First-principles data

When a T-phase (P4mm) PbTiO3 (001) layer between two grounded Pd (001) contacts (16 cation planes thick, ending in TiO2 below and PbO above, fcc Pd strained to fit the film, abrupt single-domain model, polarized toward the top interface, planes counted from the interface that the polarization points away from) is calculated with r²SCAN+rVV10 (remark: not checked against measurements), the local density of states at the Fermi energy in cation plane 7 is 1e-06 per eV per cation, the local density of states at the Fermi energy in cation plane 8 is 2e-07 per eV per cation, the local density of states at the Fermi energy in cation plane 9 is 2.1e-06 per eV per cation, the local density of states at the Fermi energy in cation plane 10 is 1.4e-06 per eV per cation, the local density of states at the Fermi energy in cation plane 11 is 4.8e-05 per eV per cation and the local density of states at the Fermi energy in cation plane 12 is 4.5e-05 per eV per cation.

When an MFM capacitor at 0 V (ferroelectric: Pca21 HfO2 (001), both electrodes: Co-terminated CoSi2 (001)) (8 cation planes thick, fluorite-type CoSi2 strained to fit the film, abrupt single-domain model, polarization counted from cubic fluorite, planes counted from the interface that the polarization points away from) is calculated with r²SCAN+rVV10 (remark: not checked against measurements; the electrode is strained by up to 5.6%), the local density of states at the Fermi energy in cation plane 7 is 0.0052 per eV per cation and the local density of states at the Fermi energy in cation plane 8 is 0.082 per eV per cation.

We ran r²SCAN+rVV10 on a shorted capacitor of polar (Pca21) Hf0.5Zr0.5O2 (001) between Mo(110) electrodes (8 cation planes thick, ordered alloy, bcc Mo strained to fit the film, abrupt single-domain model, polarization counted from cubic fluorite, with Nb in place of all the outermost cations and 1/2 O added for each outermost cation at its top interface, polarized toward the top interface, planes counted from the interface that the polarization points away from) (remark: not checked against measurements) and found that its local density of states at the Fermi energy in cation plane 7 is 0.013 per eV per cation and its local density of states at the Fermi energy in cation plane 8 is 0.36 per eV per cation.

We ran r²SCAN+rVV10 on a shorted capacitor of wurtzite Ga0.67Sc0.33N (0001) between Ti(0001) electrodes (8 cation planes thick, ordered alloy with zigzag chains of the rarer cation, hcp Ti strained to fit the film, single domain, planes counted from the interface that the polarization points away from) (remark: not checked against measurements; an electrode reconstructed; an interface reacted) and found that its local density of states at the Fermi energy in cation plane 7 is 0.045 per eV per cation and its local density of states at the Fermi energy in cation plane 8 is 0.14 per eV per cation.

We ran r²SCAN+rVV10 on a short-circuited SrRuO3/PbTiO3/SrRuO3 (001) capacitor with a tetragonal P4mm film and SrO-terminated electrodes (17 cation planes thick, ending in TiO2, cubic perovskite SrRuO3 strained to fit the film, abrupt single-domain model, with Hf in place of all the outermost cations at its top interface, polarized away from the top interface, planes counted from the interface that the polarization points away from) (remark: not checked against measurements) and found that its local density of states at the Fermi energy in cation plane 7 is 7.3e-07 per eV per cation, its local density of states at the Fermi energy in cation plane 8 is 6e-06 per eV per cation, its local density of states at the Fermi energy in cation plane 9 is 8.2e-06 per eV per cation, its local density of states at the Fermi energy in cation plane 10 is 5.2e-05 per eV per cation, its local density of states at the Fermi energy in cation plane 11 is 0.00056 per eV per cation and its local density of states at the Fermi energy in cation plane 12 is 0.00053 per eV per cation.

We ran r²SCAN+rVV10 on the Ir/o-HfO2/Ir stack in short circuit ((001)-oriented Pca2_1 film, (111)-oriented metal) (8 cation planes thick, fcc Ir strained to fit the film, abrupt single-domain model, polarization counted from cubic fluorite, planes counted from the interface that the polarization points away from) (remark: not checked against measurements; the electrode is strained by up to 6.4%) and found that its local density of states at the Fermi energy in cation plane 7 is 0.0050 per eV per cation and its local density of states at the Fermi energy in cation plane 8 is 0.084 per eV per cation.

We ran r²SCAN+rVV10 on a short-circuited TiC(001)/KNbO3(001)/TiC(001) heterostructure with KNbO3 in the tetragonal P4mm phase (16 cation planes thick, ending in NbO2 below and KO above, rock-salt TiC strained to fit the film, abrupt single-domain model, polarized toward the top interface, planes counted from the interface that the polarization points away from) (remark: not checked against measurements; the electrode is strained by up to 8.1%) and found that its local density of states at the Fermi energy in cation plane 7 is 0.029 per eV per cation, its local density of states at the Fermi energy in cation plane 8 is 0.00099 per eV per cation, its local density of states at the Fermi energy in cation plane 9 is 0.11 per eV per cation, its local density of states at the Fermi energy in cation plane 10 is 0.0029 per eV per cation, its local density of states at the Fermi energy in cation plane 11 is 0.28 per eV per cation and its local density of states at the Fermi energy in cation plane 12 is 0.0056 per eV per cation.

We ran r²SCAN+rVV10 on a shorted capacitor of wurtzite Al0.67Sc0.33N (0001) between Si-ended NiSi2(111) electrodes (8 cation planes thick, ordered alloy with zigzag chains of the rarer cation, fluorite-type NiSi2 strained to fit the film, abrupt single-domain model, planes counted from the interface that the polarization points away from) (remark: not checked against measurements) and found that its local density of states at the Fermi energy in cation plane 7 is 0.0030 per eV per cation and its local density of states at the Fermi energy in cation plane 8 is 0.021 per eV per cation.

We ran r²SCAN+rVV10 on a slab of hexagonal wurtzite GaN(0001) in contact on both sides with the (0001) surface of short-circuited zirconium electrodes (8 cation planes thick, hcp Zr strained to fit the film, single domain, planes counted from the interface that the polarization points away from) (remark: not checked against measurements; an electrode reconstructed; an interface reacted) and found that its local density of states at the Fermi energy in cation plane 7 is 0.043 per eV per cation and its local density of states at the Fermi energy in cation plane 8 is 0.16 per eV per cation.

When the W/o-Hf0.5Zr0.5O2/W stack in short circuit ((001)-oriented Pca2_1 film, (110)-oriented metal) (8 cation planes thick, ordered alloy, bcc W strained to fit the film, abrupt single-domain model, polarization counted from cubic fluorite, with 1/2 N added for each outermost cation at its top interface, polarized toward the top interface, planes counted from the interface that the polarization points away from) is calculated with r²SCAN+rVV10 (remark: not checked against measurements), the local density of states at the Fermi energy in cation plane 7 is 0.0052 per eV per cation and the local density of states at the Fermi energy in cation plane 8 is 0.099 per eV per cation.

When the WN/o-ZrO2/WN stack in short circuit ((001)-oriented Pca2_1 film, N-terminated (0001) electrodes) (8-cation-plane slab, WN of NiAs type strained in plane to fit the ferroelectric, abrupt interfaces, no domain walls, P taken relative to the cubic CaF2-type phase, planes counted from the interface where P points into the film) is calculated with r²SCAN+rVV10 (remark: not checked against measurements; the electrode is strained by up to 6.8%; an electrode reconstructed), the local density of states at the Fermi energy in cation plane 7 is 0.0012 per eV per cation and the local density of states at the Fermi energy in cation plane 8 is 0.025 per eV per cation.

We ran r²SCAN+rVV10 on a shorted capacitor of wurtzite AlN (0001) between WSi2(110) electrodes (8 cation planes thick, tetragonal WSi2 strained to fit the film, abrupt single-domain model, planes counted from the interface that the polarization points away from) (remark: not checked against measurements; an electrode reconstructed) and found that its local density of states at the Fermi energy in cation plane 7 is 0.0046 per eV per cation and its local density of states at the Fermi energy in cation plane 8 is 0.016 per eV per cation.

We ran r²SCAN+rVV10 on a short-circuited SrRuO3/BaTiO3/SrRuO3 (001) capacitor with a tetragonal P4mm film and RuO2-terminated electrodes (17 cation planes thick, ending in BaO, cubic perovskite SrRuO3 strained to fit the film, abrupt single-domain model, with Sr in place of all the outermost cations at its top interface, polarized away from the top interface, planes counted from the interface that the polarization points away from) (remark: not checked against measurements) and found that its local density of states at the Fermi energy in cation plane 7 is 1.5e-06 per eV per cation, its local density of states at the Fermi energy in cation plane 8 is 3.1e-06 per eV per cation, its local density of states at the Fermi energy in cation plane 9 is 1.7e-07 per eV per cation, its local density of states at the Fermi energy in cation plane 10 is 1.1e-05 per eV per cation, its local density of states at the Fermi energy in cation plane 11 is 1.3e-06 per eV per cation and its local density of states at the Fermi energy in cation plane 12 is 0.00021 per eV per cation.